{"compound": "gallium zinc oxide (amorphous, 1 Ga per 2 Zn)", "system": "O atom (bonded to 1 Ga and 3 Zn; 3.05 Å from the defect) at an O vacancy holding one H (charge -1; as H on metal; the missing O was bonded to 1 Ga and 3 Zn; nearest metals Ga at 1.8 Å, Zn at 2.1 Å, Zn at 2.2 Å, Zn at 2.8 Å and Zn at 3.2 Å)", "method": "HSE06 on r2SCAN geometries", "remark": "such values missed their lab check; a learned potential made the glass; metals trap two of the electrons, and in HSE06 such forms are almost never as stable as charge +1", "oxygen-17 quadrupolar coupling C_Q [MHz]": -3.22}
{"compound": "amorphous phase of In-Ga-Zn-O with 1:3:6 cation stoichiometry", "system": "Ga atom (bonded to 5 O at 1.82 to 2.07 Å), non-defective cell, melt-quench realization 6", "method": "r²SCAN", "remark": "such values missed their lab check; a learned potential made the glass", "⁷¹Ga C_Q [MHz]": -22.4, "EFG asymmetry parameter η": 0.26}
{"compound": "ordered Ga0.75Al0.25P", "space_group": "#215", "system": "Na interstitial (Na_i), atomically ordered alloy", "method": "HSE", "remark": "a lower state may be missing; this method missed its lab check", "highest stable charge state [e]": 1, "lowest stable charge state q [e]": 0.00}
{"compound": "gaseous SbMe2(tBu)", "system": "name: (tert-butyl)dimethylantimony", "method": "r2SCAN-D4//ωB97X-D3(BJ)", "remark": "not checked against measurements", "vertical ionization energy [eV]": 7.86, "first adiabatic ionization energy [eV]": 7.43}
{"compound": "t-phase HfO2 (space group P42/nmc) with 3.12 cation% Sr and 6.25 cation% Ta", "system": "zero external stress, random alloy modelled by one Hf29Ta2SrO64 SQS", "method": "r2SCAN+rVV10", "remark": "the tetragonal cell is distorted, and is tetragonal only on average", "cell volume divided by the number of cation sites [Å³]": 33.26}
{"compound": "(2×2)-O/Ru(0001) (0.25 ML, hcp hollow)", "system": "C atom (in a molecule with no bond to the surface; bonded to 3 H and Si; C-Si 1.87 Å) of intact adsorbed SiMe3(OEt), coverage = 0.99/nm2", "method": "RPBE ΔSCF on r2SCAN+rVV10 geometries", "remark": "its lab check passed, but had no case like this", "BE(C 1s) relative to the Fermi edge with single-line experimental calibration [eV]": 283.78}
{"compound": "IrCl(CO)3 adsorbed on Al/Ir-terminated IrAl(110) precovered with 5.9 Cl per nm²", "system": "1.02 nm² cell", "method": "rev-vdW-DF2", "remark": "the layer rearranges into a higher form than its reference, and a lower one may exist; an adsorbed state may be short-lived", "r_max(C–O), adsorbate-internal bonds [angstrom]": 1.19, "intramolecular Ir–Cl bond length of the adsorbed species [angstrom]": 2.61}
{"compound": "polar orthorhombic (Pca21) HfO2 with Eu on 18.8% of the cation sites and compensating vacancies on 4.69% of the O sites", "system": "stress-free, one quasi-random Hf26Eu6O61 cell", "method": "r²SCAN", "remark": "not checked against measurements; the polar phase is strongly distorted; a more distorted form of the stress-free polar phase is lower", "one third of the trace of the optical dielectric tensor": 4.55}
{"compound": "NbAl3", "space_group": "#139", "system": "D022 structure, uniaxial tension along [001] at a constant hydrostatic pressure of 8 GPa, all other stress components relaxed, stress and strain measured from the hydrostatic state", "method": "r²SCAN", "remark": "past the first instability in r2SCAN", "true stress σ at a tensile strain of 20% [GPa]": 39.2, "true stress σ at a tensile strain of 22.5% [GPa]": 40.5, "true stress σ at a tensile strain of 25% [GPa]": 41.3, "true stress σ at a tensile strain of 27.5% [GPa]": 41.5, "true stress σ at a tensile strain of 30% [GPa]": 41.2, "true stress σ at a tensile strain of 32.5% [GPa]": 40.6}
{"compound": "aqueous cleavage of the Si-O bond of Si(OH)3-OH by water (helped by H2PO4⁻)", "system": "explicit solvation by 3 further H2O, 1 mol dm⁻³ etchant, by an associative mechanism", "method": "LC-ωPBE-D3(BJ)/SMD//B3LYP-D4", "remark": "this method missed its lab check; in ωB97M-V/SMD it lies below a neighboring minimum, so is no barrier from that side", "ΔG_TS1 referenced to the separate reactants (Si–O bond making and H transfer, T = 25 °C) [kJ mol⁻¹]": 54.2}
{"compound": "diamond (C)", "system": "substitutional vanadium atom, charge -1, spin 1, about Td symmetry, nucleus: C with 4 C at 1.49 to 1.56 Å, 2.57 Å from the atom with the most spin, mean of 12 alike", "method": "r2SCAN on HSE06 geometries", "remark": "in a test radical the isotropic part was over 25% off the all-electron value", "carbon-13 contact hyperfine coupling [MHz]": 21.6, "b(¹³C) (where A∥ = a + 2b) [MHz]": 1.36}
{"compound": "homogeneous gas reaction in which HfCl4 and GeH4 swap ligands to yield HfHCl3 and GeH3Cl", "method": "ωB97M-V//ωB97X-D3(BJ)", "Eckart transmission coefficient for the highest-energy transition state at 100 °C": 1, "Eckart transmission coefficient for the highest-energy transition state at 200 °C": 1, "Eckart transmission coefficient for the highest-energy transition state at 300 °C": 1, "Eckart transmission coefficient for the highest-energy transition state at 400 °C": 1}
{"compound": "a free-standing (101) film of 5 cation layers cut from tetragonal (P42/nmc) Hf0.5Zr0.5O2", "system": "indexed on a 3.6 × 3.6 × 5.2 Å cell, Hf and Zr in alternate planes, with 2 H2O taken up on each face per 45 Å² cell", "method": "r2SCAN+rVV10", "remark": "not checked against measurements; it may have no barrier to the lower form; sensitive to the arrangement of H; only metastable", "percentage change from bulk in the separation of cation layers 1 and 2 (labelled from the surface whose vacuum level is higher) [%]": 2.9, "percentage change from bulk in the separation of cation layers 2 and 3 (labelled from the surface whose vacuum level is higher) [%]": 1.2, "percentage change from bulk in the separation of cation layers 3 and 4 (labelled from the surface whose vacuum level is higher) [%]": 1.2, "percentage change from bulk in the separation of cation layers 4 and 5 (labelled from the surface whose vacuum level is higher) [%]": 3.2}
{"compound": "a-SiO2 (1 OH per 6 Si, Si36O75H6 supercell)", "system": "reaction Si-OH + CH3OH → Si-OCH3 + H2O of one molecule with one Si-OH bond, at one 1.61 Å bond picked for a low transition state, with the attacked Si bonded to 4 O, and the leaving O to 1 H and 1 Si at an angle of 120° to the bond, before the molecule comes", "method": "r2SCAN+rVV10", "remark": "the glass is a bond-switching model", "partial charge of the attacked silicon from Bader analysis [e]": 3.26, "Bader charge of the leaving oxygen [e]": -1.46}
{"compound": "five-coordinate site of ScF3(100)", "system": "ligand transfer F* + SiHCl(CH3)2 → Cl* + SiHF(CH3)2, which hands Cl to a top Sc atom (originally bonded to 5 F), A = 1.62 nm² per surface cell", "method": "RPBE//r2SCAN+rVV10", "remark": "r2SCAN+rVV10 missed its lab check on barriers; a lower path may exist", "E(TS) − E(adsorbed state) [eV]": 0.87, "energy of the transition state relative to the isolated reactants [eV]": 0.88, "ETS − E_products(ads) [eV]": 0.77}
{"compound": "RuAl", "space_group": "#221", "system": "Si-O pair (Si on Al's site and interstitial O), CsCl structure type, 108 lattice sites, pair separation 1.74 Å, no common host nearest neighbours, O with 1 Al and 4 Ru nearest neighbours", "method": "PBEsol on rescaled r2SCAN geometries", "remark": "not checked against measurements", "Eb (positive if bound) [eV]": -0.353}
{"compound": "4H-SiC", "system": "vacancy–P defect pair (v_C–P_C), hexagonal–hexagonal C site pair, spin magnetic moment per defect of 1 μB at charge 0 and 0 μB at charge -1", "method": "DD-r2SCAN + one-dimensional multiphonon theory with HSE06 coupling", "remark": "one charge is never the lowest (negative U); the carrier changes its orbital on the way; such values missed their lab check badly, and real capture can be far faster", "electron trapping cross-section at 300 K, direct multiphonon mechanism, trap charge 0 before capture [cm²]": 5e-16}
{"compound": "wurtzite AlN", "space_group": "P63mc", "system": "S on N's site next to Ti on Al's site, charge +1, spin 1/2, about Cs symmetry, nucleus: Al with 4 N at 1.85 to 1.94 Å, 2.72 Å from the atom with the most spin", "method": "r2SCAN on HSE06 geometries", "spin density integrated over the atom's Voronoi cell [electrons]": 0.006}
{"compound": "zincblende Ge0.5Si0.5", "system": "Ta substitutional on Ge (Ta_Ge), ordered configuration, -1 charge state, 2 unpaired spins", "method": "HSE06 (partly with r2SCAN force constants) + T-matrix", "remark": "not checked against measurements; leaves out scattering by the defect's spin or reorientation; from a small supercell, whose images affect the defect strongly; the real, disordered material conducts heat much less well", "frequency of the lowest phonon-scattering resonance, sharp or broad, determined from scattering phase shifts [THz]": 2.1}
{"compound": "acetylacetonate transfer from adsorbed Al(acac) to the Rh(100) surface to leave a bare Al adatom", "system": "acac: acetylacetonate", "method": "r2SCAN+rVV10//rev-vdW-DF2", "remark": "the same calculation in rev-vdW-DF2 missed its lab check; DFT didn't follow the whole path", "activation barrier relative to the adsorbed reactant [eV]": 1.28}
{"compound": "amorphous Hf2Si2O5N2 network", "system": "reaction Si-O + HBr → Si-Br + H-O of one molecule with one Si-O bond, site selected for a low-energy activated complex, Si–O distance 1.61 Å, first shell of 3 O and 1 N for the attacked Si and 2 Si for the leaving O, Si–O–Si = 176°", "method": "transition-state theory on r2SCAN+rVV10", "remark": "not checked against measurements; a learned potential made the glass; other bonds change too; includes the molecule's move from another atom, where it may react more easily; the attacked bond doesn't fully break; no tunnelling or back reaction", "log₁₀(k0/s⁻¹) at 25 °C, with the zero-point term absorbed into the prefactor k0": 13.6, "log₁₀(k0/s⁻¹) at 400 °C, with the zero-point term absorbed into the prefactor k0": 13.1, "log₁₀(k0/s⁻¹) at 900 °C, with the zero-point term absorbed into the prefactor k0": 12.9}
{"compound": "initially clean anatase TiO2(001) after substitution of 5.5 O atoms per nm², each by 2 Br", "system": "A = 1.28 nm² per surface cell", "method": "HSE06//r2SCAN+rVV10", "remark": "a rebuilt layer, which a real surface needn't reach; the starting surface has a lower form", "Ev of the slab's upper half relative to E_vac [eV]": -7.92, "CBM of the slab's upper half vs. vacuum [eV]": -5.66}
{"compound": "zinc-blende ZnS(110) with one H2S per top-layer Zn, one third dissociated to SH + H", "system": "Cl atom (in Cl4Hf; bonded to Hf; Cl-Hf 2.37 Å) of reacted HfCl4 (turned into Cl4H2HfS (with H2S from the slab, on S and Zn)), coverage = 0.82/nm2", "method": "r2SCAN+rVV10", "remark": "the surface is metastable, as it has a lower form; other products may be lower", "vertical position with respect to the top non-H surface atom prior to adsorption [angstrom]": 1.5}
{"compound": "α-Al2O3", "space_group": "R-3c", "system": "Zn on Al's site next to Zr on Al's site, charge -1, spin 1/2, about C1 symmetry, nucleus: Al with 6 O at 1.85 to 2.01 Å, 3.52 Å from the atom with the most spin", "method": "DD-PBE0 on HSE06 geometries", "remark": "the isotropic part lacks core polarization", "isotropic component of the aluminum-27 hyperfine interaction [MHz]": 22.2, "b(²⁷Al) = (A∥ − A_iso)/2 [MHz]": 1.31}
{"compound": "gallium zinc oxide (amorphous, 5 Ga per 1 Zn)", "system": "O atom (of a hydroxyl; neighbours Ga at 1.87 Å (which has 4 O), Ga at 2.19 Å (5 O); H at 0.972 Å; 0.97 Å from the defect) at interstitial H (charge +1; as a hydroxyl; nearest metals Ga at 2.3 Å, Ga at 2.8 Å, Ga at 2.9 Å, Zn at 2.9 Å and Ga at 3.1 Å), convolved with a 1 eV broadening function, energies calibrated on the observed peak of ZnO", "method": "LAK with a full core hole on r2SCAN geometries", "remark": "such values missed their lab check; a learned potential made the glass", "O K-edge absorption onset at a cross section of 0.25 Mb [eV]": 533.59, "O K-edge absorption centroid position in the 528–548 eV window [eV]": 539.09, "location of the 1st of 2 maxima in the O K-edge absorption cross-section [eV]": 536.3, "O K-edge XAS peak position (peak 2 of 2) [eV]": 539.3}
{"compound": "β-Ga2O3", "system": "H–Zn defect pair (H_i–Zn_Ga), charge +1, spin 1/2, on the Ga site with 4 O at a mean 1.84 Å, about C1 symmetry, nucleus: Ga with 4 O at 1.81 to 1.91 Å, 1.91 Å from the atom with the most spin", "method": "HSE", "remark": "the isotropic part lacks core polarization", "isotropic hf interaction constant a of ⁶⁹Ga [MHz]": -65.2, "axial hyperfine coupling constant b of ⁶⁹Ga (with A∥ = a + 2b) [MHz]": -1.01}
{"compound": "indium zinc oxide (amorphous, 5 In per 1 Zn)", "system": "In atom (bonded to 5 O; 3.33 Å from the defect) at an O vacancy holding two H (charge +2; as one H on metal and a hydroxyl; the missing O was bonded to 3 In; nearest metals In at 1.9 Å, In at 2.2 Å, In at 2.7 Å, In at 3.1 Å and In at 3.3 Å)", "method": "r²SCAN", "remark": "not checked against measurements; a learned potential made the glass; without the cell's charged background, about 0.2 eV higher per unit of positive charge; with the core hole its sign may differ", "initial-state ΔBE(In 1s) vs. the In mean in the defect-free film [eV]": -0.20, "defect-induced initial-state shift in the In 1s binding energy of the same atom [eV]": 0.02}
{"compound": "cubic Y2O3", "system": "Fe substitutional on Y (Fe_Y), at the Y site with 6 O neighbors (average distance 2.28 Å), spin moment 4 μB in the -1 charge state and 3 μB in the -2 charge state, with the -1 charge state in a metastable structure", "method": "DD-r2SCAN", "(-/2-) thermodynamic transition level above the valence band edge [eV]": 6.05, "(-/2-) thermodynamic transition level below the conduction band edge [eV]": 0.77}
{"compound": "V-O bond breaking by acid hydrolysis (H3O⁺, aqueous) in the VO(OH)2-OVO(OH)2 cluster model of V2O5", "system": "extra explicit H2O: 3, etchant: 1 mol/L, reaction type: hydrolysis", "method": "r2SCAN-D4/SMD//B3LYP-D4", "remark": "this method missed its lab check; includes the metal's uptake of water; the metal may hold too few waters; forms with a further bridge, which can be much lower, were left out", "free energy of the product complex with respect to the isolated reactants at 25 °C [kJ mol⁻¹]": 66.5}
{"compound": "indium zinc oxide (amorphous, 1 In per 5 Zn)", "system": "Zn atom (bonded to 4 O; 3.78 Å from the defect) at an O vacancy holding one H (charge -1; as H on metal; the missing O was bonded to 1 In and 3 Zn; nearest metals Zn at 1.6 Å, Zn at 1.9 Å, In at 2.1 Å, Zn at 2.5 Å and Zn at 3.1 Å)", "method": "r²SCAN", "remark": "not checked against measurements; a learned potential made the glass; it may ionize in a larger cell; metals trap two of the electrons, and in HSE06 such forms are almost never as stable as charge +1; without the cell's charged background, about 0.2 eV higher per unit of positive charge; with the core hole its sign may differ", "initial-state ΔBE(Zn 1s) vs. the Zn mean in the defect-free film [eV]": 0.10, "defect-induced initial-state shift in the Zn 1s binding energy of the same atom [eV]": 0.00}
{"compound": "single C atom inserted into amorphous MoN", "system": "averaged over supercells, no ZPE correction", "method": "RPBE on rescaled r2SCAN geometries", "remark": "not checked against measurements; a most stable site has a host atom moved to another place, and a lower one may have been missed; the glass itself settled at a saddle, which makes this unsure; leaves out a cell with no converged saddle; for H in metallic glasses such barriers are mostly above the measured ones; a learned potential made the glass", "activation energy of the diffusion coefficient [eV]": 2.99}
{"compound": "amorphous SiO2 with 2.1 OSiMe3 and 2.1 OH per nm²", "system": "O atom (in O3; bonded to 2 O) of reacted O3 (turned into CH3O3 (with CH3 from the slab, on Si)), coverage 0.69 per nm²", "method": "r2SCAN ΔSCF on r2SCAN+rVV10 geometries", "remark": "its lab check passed, but had no case like this; one small patch, and a learned potential made the glass; the surface is metastable, as it has a lower form; other products may be lower; less sure, as electrons probably drifted into a level that the hole pulls down", "O 1s core-level binding energy (CLBE, from the surface's pre-adsorption vacuum level, aligned to one measured peak) [eV]": 539.62, "O 1s chemical shift referenced to the substrate's own O 1s line [eV]": 2.04, "O 1s XPS shift due to final-state effects, measured from the substrate's own peak [eV]": -0.40}